Within DFT-r2SCAN, As on O's site in ZnInGaO4 (R3m) (ordered model, (1 Ga + 3 Zn)-coordinated O site, neutral, 1 unpaired electron) is found to have an As off-centering distance d$_{off}$ of 0.25 Å.